{"compound": "GdAg2InO4", "space_group": "P-3m1", "method": "DFT (r2SCAN)", "conduction-band effective mass [m_e]": 0.41}